Calculated properties

Q: What does HSE06 hybrid DFT give for the (112̄0) C₂InSnY₄ surface (P6̄m2) (8.9 Å slab) (remark: doubtful)?
A: The near-Fermi-level density of states (DOS, window half-width ≈ 0.2 eV) is 0.349 states/eV per atom.